Simulation summary

| Crystal | Symmetry | Method | Result | lab value |
|---|---|---|---|---|
| AlSi2O5(OH) | P1 | r²SCAN+D4 | density ρ 2.50 g/cm³; formation energy with respect to competing phases 60 meV/atom | AlSi2O5(OH) (pyrophyllite, P-1): density = 2.78 g/cm³ |
| VCu₂RbS₄ | Ama2 | r²SCAN+rVV10 | density ρ 3.67 g/cm³; formation energy with respect to competing phases -20 meV/atom; crystal binding energy relative to isolated atoms 4.27 eV atom⁻¹ | - |
| TbSF | Pnma | PBE | density ρ 6.75 g/cm³; formation energy with respect to competing phases 9 meV/atom | TbSF (tetragonal PbFCl type, P4/nmm): density = 7.04 g/cm³ (X-ray density) |
| Ti₂Al₂O₇ | C2/m | r2SCAN | density ρ 3.79 g/cm³; formation energy with respect to competing phases 25 meV/atom; crystal binding energy relative to isolated atoms 6.61 eV atom⁻¹ | - |